Simulation summary

HSE06 on r2SCAN geometries gives a Ga atom (bonded to 5 O; 3.06 Å from the defect) at interstitial H (charge -1; as a hydroxyl; nearest metals Ga at 2.4 Å, Ga at 2.4 Å, Ga at 2.5 Å, In at 2.6 Å and Ga at 3.1 Å) in amorphous In-Ga oxide (In:Ga = 1:2) (remark: such values missed their lab check; a learned potential made the glass; metals trap two of the electrons, and in HSE06 such forms are almost never as stable as charge +1; includes a lasting rearrangement of the glass) a ⁷¹Ga quadrupolar coupling constant C_Q of 8.4 MHz. r2SCAN meta-GGA gives a Ga atom (bonded to 4 O; 3.06 Å from the defect) at an O vacancy holding two H (charge 0; as two H on metals; the missing O was bonded to 1 In, 2 Ga and 1 Zn; nearest metals Ga at 2.0 Å, Ga at 2.2 Å, In at 2.3 Å, Zn at 2.8 Å and Ga at 3.4 Å) in amorphous multicomponent oxide with In, Ga and Zn cations in a mole ratio of 2:3:1 (remark: such values missed their lab check; a learned potential made the glass) a ⁷¹Ga quadrupolar coupling constant C_Q of -14.2 MHz and an EFG tensor asymmetry of 0.55. HSE06 on r2SCAN geometries gives a Ga atom (bonded to 4 O; 2.94 Å from the defect) at an O vacancy holding two H (charge 0; as two H on metals; the missing O was bonded to 1 In, 1 Ga and 2 Zn; nearest metals Zn at 1.9 Å, Zn at 2.0 Å, In at 2.2 Å, Ga at 2.3 Å and Ga at 3.6 Å) in amorphous multicomponent oxide with In, Ga and Zn cations in a mole ratio of 1:4:1 (remark: such values missed their lab check; a learned potential made the glass; includes a lasting rearrangement of the glass; the sign means little, as η is near 1) a ⁷¹Ga quadrupolar coupling constant C_Q of -19.8 MHz. HSE06 on r2SCAN geometries predicts that a Ga atom (bonded to 5 O; to 4 O without the defect; 3.24 Å from the defect) at an O vacancy (charge +2; the missing O was bonded to 3 Ga; nearest metals Ga at 1.9 Å, Ga at 2.2 Å, Ga at 2.9 Å, Ga at 3.0 Å and Ga at 3.2 Å) in amorphous Ga2O3 (a-Ga2O3) (remark: such values missed their lab check; a learned potential made the glass; includes a lasting rearrangement of the glass) has a ⁷¹Ga quadrupolar coupling constant C_Q of -13.4 MHz. LAK on r2SCAN geometries predicts that a Ga atom (bonded to 4 O; 3.19 Å from the defect) at an O vacancy holding two H (charge +2; as one H on metal and a hydroxyl; the missing O was bonded to 1 Ga and 3 Zn; nearest metals Ga at 1.7 Å, Zn at 2.1 Å, Zn at 2.3 Å, Zn at 2.9 Å and Ga at 3.4 Å) in amorphous ternary oxide containing gallium and zinc in a mole ratio of 1 to 2 (remark: such values missed their lab check; a learned potential made the glass; the sign means little, as η is near 1) has a ⁷¹Ga quadrupolar coupling constant C_Q of -11.0 MHz. LAK on r2SCAN geometries gives a Ga atom (bonded to 4 O; 2.99 Å from the defect) at interstitial H (charge +1; as a hydroxyl; nearest metals Ga at 2.3 Å, Ga at 2.4 Å, Ga at 2.7 Å, Ga at 2.9 Å and Ga at 3.0 Å) in amorphous ternary oxide containing gallium and zinc in a mole ratio of 5 to 1 (remark: such values missed their lab check; a learned potential made the glass) a ⁷¹Ga quadrupolar coupling constant C_Q of -11.3 MHz. r2SCAN meta-GGA predicts that a Ga atom (bonded to 5 O; to 4 O without the defect; 2.83 Å from the defect) at interstitial H (charge +1; as a hydroxyl; nearest metals Ga at 2.5 Å, Ga at 2.6 Å, In at 2.8 Å, Ga at 2.8 Å and Ga at 2.8 Å) in amorphous ternary oxide containing indium and gallium in a mole ratio of 1 to 5 (remark: such values missed their lab check; a learned potential made the glass; includes a lasting rearrangement of the glass) has a ⁷¹Ga quadrupolar coupling constant C_Q of -13.8 MHz and an EFG tensor asymmetry of 0.29. HSE06 on r2SCAN geometries gives a Ga atom (bonded to 5 O; 1.63 Å from the defect) at an O vacancy (charge +2; the missing O was bonded to 3 Ga; nearest metals Ga at 1.6 Å, Ga at 2.1 Å, Ga at 2.7 Å, Ga at 2.7 Å and In at 3.2 Å) in a-InGaZnO4 cooled at a rate of 3 × 10¹² K/s (remark: such values missed their lab check; a learned potential made the glass; includes a lasting rearrangement of the glass) a ⁷¹Ga quadrupolar coupling constant C_Q of -11.0 MHz.